DFT results

Q: What does r2SCAN+U give for the (111) tetragonal CuGaAlO4 surface (No. 91)?
A: The surface formation energy is 1.52 J m⁻².

Task: estimate the r2SCAN+rVV10 result for rhombohedral AgGa3V2O10 (No. 166).
Answer: calculated density 5.00 g/cm^3 and cohesive energy 5.21 eV per atom

Task: estimate the r2SCAN+rVV10 result for the (151) orthorhombic CaSn2Bi surface (No. 63).
Answer: surface formation energy 0.65 J m⁻²

Q: What does DD-RSH-CAM with spin-orbit coupling give for ZnWO4 (P2/c)?
A: The calculated lowest direct band-to-band transition energy minus band gap in DD-RSH-CAM is 0.02 eV.

Q: What does HSE06 give for monoclinic Ag16Cd7Mn2Sn7Te24S6I2 (No. 8)?
A: The calculated smallest direct band-gap energy Eg,dir is 0.74 eV.

Task: estimate the r2SCAN+rVV10 result for BaLa3Ac2Sb2Te4 (P4/mmm).
Answer: bulk modulus B 52 GPa

Task: estimate the r2SCAN result for monoclinic LiInO2 (No. 3).
Answer: average volume per atom 10.9 Å³/atom

Task: estimate the r2SCAN+rVV10 result for Ag3NbS4 (P-43m).
Answer: total magnetic moment per atom 0.00 μB/atom

Task: estimate the r2SCAN+rVV10 result for cubic Ca3SnSe4 (No. 221).
Answer: shear modulus of elasticity 34 GPa and Young modulus 84 GPa

Q: What does r2SCAN give for tetragonal ThMgSbN (No. 129) (elements: metals) (remark: another defect is cheaper)?
A: The formation energy of the most stable exchange antisite pair is 5.77 eV.

Task: estimate the r2SCAN result for orthorhombic FeNi2Pd3 (No. 65).
Answer: maximum magnetic moment on an individual atom 3.46 μB, magnetisation μ0M 0.90 T, modulus of the electron spin polarization P(EF) 58 % and magnetic energy difference ΔE = E_other − EFM (lowest-energy other order) 59 meV per magnetic atom

Q: What does r2SCAN+rVV10 give for Ba2CaGa2N4 (Pnna)?
A: The total magnetic moment per atom is 0.00 μB/atom.

Task: estimate the PBEsol result for tetragonal La2OsO5 (No. 87).
Answer: total magnetic moment per atom 0.00 μB/atom

Q: What does r2SCAN give for orthorhombic Rb2BaAu4 (No. 71)?
A: The calculated density is 7.98 g/cm^3, the formation energy with respect to competing phases is 44 meV per atom, the cohesive energy is 2.95 eV per atom and the electronic DOS g(EF) is 0.39 per eV per atom.

Q: What does r2SCAN+rVV10 give for tetragonal CdBeS2 (No. 122)?
A: The calculated density is 4.09 g/cm^3, the formation energy with respect to competing phases is 29 meV per atom and the cohesive energy is 3.82 eV per atom.

Q: What does r2SCAN+U give for rhombohedral Ni5SiO7 (No. 160)?
A: The E_f is -1.65 eV per atom.